Simulation summary

Crystal	Case	Method	Remark	Average length of the stretching bonds [Å]
amorphous SiO2 surface model (OH coverage = 4.1 nm⁻²)	band of the symmetric N-C stretch of CH3 bonded to N (mixed with the rock of CH3 bonded to N; Si-N stretch of N bonded to two C and Si; the higher in wavenumber of 2 such; one mode per cell) at the reacting site after the step O-H* + SiMe2(NMe2)2 → O-SiMe(NMe2)2* + CH4, cell area 1.5 nm²	rev-vdW-DF2	one small patch, and a learned potential made the glass; the product may have lower forms	1.457